Compound; Case; Functional; Remark; Fermi contact hyperfine parameter a of ¹¹⁵In [MHz]; ¹¹⁵In dipolar hyperfine coupling T (A∥ = A_iso + 2T) [MHz]
bixbyite In2O3; substitutional Be on the In site (Be_In), charge 0, spin 1/2, on the In site with 6 O at a mean 2.19 Å, about C1 symmetry, nucleus: In with 6 O at 2.13 to 2.28 Å, 4.75 Å from the atom with the most spin; r2SCAN on HSE06 geometries; "a lower, rearranged state exists; the isotropic part lacks core polarization"; -60.7; 2.40